DFT results

crystal	system	functional	remark	result
elementary step CH₃C* → CH₃* + C* on C54-TiSi₂(131) with Si/Ti termination (indexed with a < b < c)	-	harmonic transition-state theory on rev-vdW-DF2	this method missed its lab check on barriers; the surface itself rearranges	log10 of the forward rate constant in s⁻¹ (200 °C) -1.0; log10 of the forward rate constant in s⁻¹ (300 °C) 1.5; log10 of the forward rate constant in s⁻¹ (400 °C) 3.4; log10 of the backward rate constant in s⁻¹ (300 °C, per site at unit coverages) 5.9
H-transfer step from adsorbed OCHCHCO to the Co(0001) surface, OCHCHCO* → OCCHCO* + H*	-	harmonic transition-state theory on rev-vdW-DF2	this method missed its lab check on barriers	log10 of the forward rate constant in s⁻¹ (200 °C) 11.8; log10 of the forward rate constant in s⁻¹ (300 °C) 12.0; log10 of the forward rate constant in s⁻¹ (400 °C) 12.2; log10 of the backward rate constant in s⁻¹ (300 °C, per site at unit coverages) 8.5; log10 of the reaction probability per collision from the gas (300 °C) 0.0
dissociation of adsorbed cyclo[C(CHCH₂)CHCHCHCHCH] into cyclo[C(CHCH)CHCHCHCHCH]* and H* on Mo(111)	-	harmonic transition-state theory on r2SCAN+rVV10//rev-vdW-DF2	the same calculation in rev-vdW-DF2 missed its lab check on barriers	log10 of the forward rate constant in s⁻¹ (200 °C) 4.6; log10 of the forward rate constant in s⁻¹ (300 °C) 6.0; log10 of the forward rate constant in s⁻¹ (400 °C) 7.0; log10 of the backward rate constant in s⁻¹ (300 °C, per site at unit coverages) 4.4; log10 of the reaction probability per collision from the gas (300 °C) 0.0
carbon-depositing step CH₂C(C)O* → CH₂CO* + C* on the (101̄5) face of ruthenium	-	harmonic transition-state theory on optB88-vdW//rev-vdW-DF2	the same calculation in rev-vdW-DF2 missed its lab check on barriers	log10 of the forward rate constant in s⁻¹ (200 °C) -1.5; log10 of the forward rate constant in s⁻¹ (300 °C) 1.2; log10 of the forward rate constant in s⁻¹ (400 °C) 3.1; log10 of the backward rate constant in s⁻¹ (300 °C, per site at unit coverages) 6.1
reaction Cu(acac)* → Cu(CH3C(O)CHC(CH2)O)* + H* on Cu(111)	acac: acetylacetonate	harmonic transition-state theory on rev-vdW-DF2	this method missed its lab check on barriers	log10 of the forward rate constant in s⁻¹ (200 °C) 0.2; log10 of the forward rate constant in s⁻¹ (300 °C) 2.3; log10 of the forward rate constant in s⁻¹ (400 °C) 3.8; log10 of the backward rate constant in s⁻¹ (300 °C, per site at unit coverages) 7.6
the reaction AlClI3* → AlClI2* + I* on Al/Rh-terminated RhAl(110)	-	harmonic transition-state theory on rev-vdW-DF2	this method missed its lab check on barriers; the saddle is mainly another motion than the bond's breaking; further bonds break past the saddle	log10 of the forward rate constant in s⁻¹ (200 °C) 11.2; log10 of the forward rate constant in s⁻¹ (300 °C) 11.4; log10 of the forward rate constant in s⁻¹ (400 °C) 11.6
reaction TiH(a) → Ti(a) + H(a) on TiN(100) with a mixed N/Ti termination	-	harmonic transition-state theory on r2SCAN+rVV10//rev-vdW-DF2	the same calculation in rev-vdW-DF2 missed its lab check on barriers	log10 of the forward rate constant in s⁻¹ (200 °C) -0.1; log10 of the forward rate constant in s⁻¹ (300 °C) 2.1; log10 of the forward rate constant in s⁻¹ (400 °C) 3.7; log10 of the backward rate constant in s⁻¹ (300 °C, per site at unit coverages) 11.7
surface reaction CH₂NH₂_ads → CH₂_ads + NH₂_ads on Al₃Ti(110), Al termination	-	harmonic transition-state theory on rev-vdW-DF2	this method missed its lab check on barriers	log10 of the forward rate constant in s⁻¹ (200 °C) 1.7; log10 of the forward rate constant in s⁻¹ (300 °C) 3.8; log10 of the forward rate constant in s⁻¹ (400 °C) 5.3; log10 of the backward rate constant in s⁻¹ (300 °C, per site at unit coverages) -4.2
ring opening of adsorbed cyclo[CH(O)CHCHCHCH] to CHCHCHCHCHO* on Ir(111)	-	harmonic transition-state theory on RPBE//rev-vdW-DF2	-	log10 of the forward rate constant in s⁻¹ (200 °C) 5.6; log10 of the forward rate constant in s⁻¹ (300 °C) 7.0; log10 of the forward rate constant in s⁻¹ (400 °C) 8.0; log10 of the backward rate constant in s⁻¹ (300 °C) 6.2
elementary step cyclo[C(CH₂CH₃)(SiI₂)CHCHCHCH]* → C5H4Et* + SiI₂* on the silicon-terminated CoSi₂(111) surface	-	harmonic transition-state theory on rev-vdW-DF2	this method missed its lab check on barriers	log10 of the forward rate constant in s⁻¹ (200 °C) 6.0; log10 of the forward rate constant in s⁻¹ (300 °C) 7.2; log10 of the forward rate constant in s⁻¹ (400 °C) 8.1; log10 of the backward rate constant in s⁻¹ (300 °C, per site at unit coverages) 3.8
the reaction CH3CH2CH3* → CH3CH2CH2* + H* on N-terminated ε-TaN(10-11)	-	harmonic transition-state theory on optB88-vdW//rev-vdW-DF2	the same calculation in rev-vdW-DF2 missed its lab check on barriers	log10 of the forward rate constant in s⁻¹ (200 °C) 9.0; log10 of the forward rate constant in s⁻¹ (300 °C) 9.7; log10 of the forward rate constant in s⁻¹ (400 °C) 10.1; log10 of the backward rate constant in s⁻¹ (300 °C, per site at unit coverages) 2.0; log10 of the reaction probability per collision from the gas (300 °C) -0.3
H-transfer step from adsorbed CH₃NC(CH₃)O to the Rh(111) surface, CH₃NC(CH₃)O* → CH₃C(O)NCH₂* + H*	-	harmonic transition-state theory on RPBE//rev-vdW-DF2	-	log10 of the forward rate constant in s⁻¹ (200 °C) 3.9; log10 of the forward rate constant in s⁻¹ (300 °C) 5.4; log10 of the forward rate constant in s⁻¹ (400 °C) 6.4; log10 of the backward rate constant in s⁻¹ (300 °C, per site at unit coverages) 6.3